First-principles data

compound & space group & functional & ion-clamped dielectric constant (r²SCAN) \\
\hline
CdZnSb2 & P212121 & DFT (r2SCAN) & 22.07 \\